DFT results

[SevenNet-l3i5 (machine-learned potential)] monoclinic ScInSi2O7 (C2, monoclinic) (remark: without LO-TO splitting): highest zone-center phonon = 1102 cm⁻¹
[GGA-PBE] hexagonal ordered TiSe0.5S0.5 (P-6m2, hexagonal) (remark: without LO-TO splitting): highest zone-center phonon = 310 cm⁻¹
[GGA-PBE] GaAl2B2N5 (R3m), -1.2% uniaxial strain along [0001] (remark: without LO-TO splitting): highest zone-center phonon = 1152 cm⁻¹
[GFN1-xTB (tight binding)] tetragonal ordered In0.25Ga0.75N (P-4m2, tetragonal), under biaxial strain of +2.4% in the (001) plane, other dimensions fixed (remark: without LO-TO splitting): highest zone-center phonon = 461 cm⁻¹
[r2SCAN+D4] CuAu-type In0.5Ga0.5As (remark: without LO-TO splitting): highest zone-center phonon = 258 cm⁻¹
[SevenNet-l3i5+D3(BJ) (machine-learned potential)] trigonal ordered In0.25Ga0.75Se (P3m1, trigonal) (remark: without LO-TO splitting): highest zone-center phonon = 275 cm⁻¹
[GGA-PBE] hexagonal Rb2Se (P63/mmc, hexagonal), P = 0.5 GPa (remark: without LO-TO splitting): highest zone-center phonon = 122 cm⁻¹
[MACE-MPA-0 (machine-learned potential)] orthorhombic ZrNb3O8 (C222, orthorhombic) (remark: without LO-TO splitting): highest zone-center phonon = 571 cm⁻¹